Simulation summary

α-Si₃N₄, Sb dopant on a Si site, 6c site, 4-fold coordinated by nitrogen, average site–N distance 1.74 Å; r2SCAN with HSE06 band edges (remark: the host's gap may be too narrow; this method missed its lab check); ε(1+/1-) − E_v 3.14 eV; E_c − ε(1+/1-) 2.99 eV
alpha-As₂Se₃, Zn dopant on an As site, 4e site, 3-fold Se coordination, ⟨d⟩ = 2.42 Å; DD-RSH-CAM (remark: a charge may not be stable; this method missed its lab check); ε(1+/1-) − E_v 0.66 eV; E_c − ε(1+/1-) 1.53 eV
ferroelectric LiNbO3 (space group R3c), Ni on Li's site; HSE06 hybrid DFT (remark: less sure for a partly filled d or f shell; a charge may not be stable; the host's gap is unsure; this method missed its lab check); ε(3+/2+) − E_v 1.30 eV; E_c − ε(3+/2+) 3.93 eV; ε(2+/1+) − E_v 1.32 eV; E_c − ε(2+/1+) 3.91 eV; ε(1+/0) − E_v 4.64 eV; donor ionization energy (1+/0) 0.59 eV
Cd-atom interstitial in amorphous SiCN:H film material with hydrogen concentration of 39 at.%, ensemble mean over amorphous models, lowest-energy site in each; r2SCAN meta-GGA (remark: not checked against measurements; the glass is a bond-switching model); ε(2+/0) − E_v 0.70 eV
ferroelectric TaLiO₃, P dopant on an O site; HSE06 hybrid DFT (remark: the host's gap is unsure; not checked against measurements); ε(5+/3+) − E_v 3.14 eV; E_c − ε(5+/3+) 2.35 eV; ε(3+/1-) − E_v 4.04 eV; E_c − ε(3+/1-) 1.44 eV
alpha-quartz SiO2 (space group P3221), vacancy of Si, net spin 1 μB at charge -1 and 0 μB at charge -2, in a metastable form at charge -2; HISS (remark: one charge is never the lowest (negative U); this method missed its lab check); ε(1-/2-) − E_v 5.07 eV; E_c − ε(1-/2-) 3.90 eV
anatase TiO₂, Ag dopant on a Ti site; r2SCAN with HSE06 band edges (remark: less sure for a partly filled d or f shell; the host's gap is unsure); ε(1-/2-) − E_v 2.00 eV; E_c − ε(1-/2-) 1.64 eV; ε(2-/3-) − E_v 2.74 eV; E_c − ε(2-/3-) 0.90 eV
zinc blende GeSi, H dopant on a Ge site; G0W0@r2SCAN + r2SCAN relaxation energies (remark: not converged with the cell's size; not checked against measurements); acceptor ionization energy (0/1-) 0.54 eV
w-AlN, interstitial Ti atom; r2SCAN with HSE06 band edges (remark: a lower state may be missing; less sure for a partly filled d or f shell; an unsure finite-size correction; the host's gap may be too narrow); ε(4+/3+) − E_v 1.04 eV; E_c − ε(4+/3+) 4.56 eV; ε(3+/2+) − E_v 2.33 eV; E_c − ε(3+/2+) 3.27 eV
an adatom of O on free-standing monolayer 1T-ZrS2; r2SCAN+rVV10 + spin-orbit coupling (remark: the same atoms are lower as another defect; an unsure charge correction; such values missed their lab check); ε(2+/1+) − E_v -0.46 eV; E_c − ε(2+/1+) 1.96 eV; ε(+2/+1) − E_vac -7.22 eV
N_O in amorphous In-Ga-Zn-O (In:Ga:Zn = 1:2:1), O site originally coordinated by two Zn at 1.87 and 1.91 Å and one In at 1.99 Å; r2SCAN meta-GGA (remark: a learned potential made the glass; not checked against measurements, and a related check on crystals missed; one site in one model; includes a lasting rearrangement of the glass); ε(1+/1-) − E_v 1.02 eV
diamond-cubic Ge (space group Fd3̄m), K at a substitutional site; r2SCAN with HSE06 band edges (remark: an unsure finite-size correction; a charge may not be stable; not converged with the cell's size; spin-orbit coupling matters here, and is left out; this method missed its lab check); ε(1-/2-) − E_v 0.54 eV; E_c − ε(1-/2-) 0.22 eV; ε(2-/3-) − E_v 0.74 eV; E_c − ε(2-/3-) 0.01 eV